{"compound": "2H-tungsten ditelluride", "method": "rev-vdW-DF2", "softest optical mode frequency at q = 0 (negative if unstable) [1/cm]": 22.67}
{"compound": "LaAu₃GeAl", "space_group": "P2/m, monoclinic", "method": "GGA-PBEsol", "remark": "doubtful: it includes the strain energy of another functional's geometry", "enthalpy of formation [eV atom⁻¹]": -0.58}
{"compound": "MoPtNi", "space_group": "Imm2, orthorhombic", "method": "DFT-LDA", "softest optical mode frequency at q = 0 (negative if unstable) [1/cm]": 151.3}
{"compound": "ordered TiSi₀.₅Ge₀.₅", "space_group": "P6̄m2, hexagonal", "system": "-2.4% biaxial strain in the (0001) plane", "method": "GGA-PBEsol", "mean Fermi velocity ⟨vF⟩ [10⁵ m/s]": 2.667, "strain energy Es [meV/atom]": 5.564, "average in-plane stress (tensile positive) [GPa]": -1.600}
{"compound": "ordered Ba₀.₅Sr₀.₅Sb₂O₆", "space_group": "P2/m, monoclinic", "system": "+2.25% uniaxial strain along [100]", "method": "GGA-PBEsol", "lattice parameter a [Å]": 5.443, "unit cell dimension b [Å]": 9.134, "cell length c [Å]": 5.558, "crystallographic density Dx [g/cm^3]": 5.432, "average nearest-neighbor distance [Å]": 2.077, "shortest bond length from Sb to its first coordination sphere [Å]": 1.998}
{"compound": "Co₂FeZn", "space_group": "P4/mmm, tetragonal", "method": "GGA-PBEsol", "near-Fermi-level density of states (DOS, window half-width ≈ 0.2 eV) [states/eV per atom]": 0.653, "mean Fermi velocity ⟨vF⟩ [10⁵ m/s]": 2.674, "spin polarisation of the electronic states near the Fermi level [%]": -30.81, "largest atomic spin magnetic moment [μ_B]": 2.611}
{"compound": "Se", "space_group": "C2/m", "system": "at 4.5 GPa", "method": "r²SCAN", "remark": "doubtful", "near-Fermi-level density of states (DOS, window half-width ≈ 0.2 eV) [states/eV per atom]": 0.142}
{"compound": "ordered GaP₀.₂₅As₀.₇₅", "space_group": "Amm2, orthorhombic", "method": "r²SCAN", "lattice parameter a [Å]": 3.970, "unit cell dimension b [Å]": 7.938, "cell length c [Å]": 11.22, "crystallographic density Dx [g/cm^3]": 5.023, "average nearest-neighbor distance [Å]": 2.409, "shortest bond length from P to its first coordination sphere [Å]": 2.384}